First-principles data

S2 Sb2 Te1 (I4/mmm), under 3 GPa; PBE+D3; mean atomic volume 24.7 Å³/atom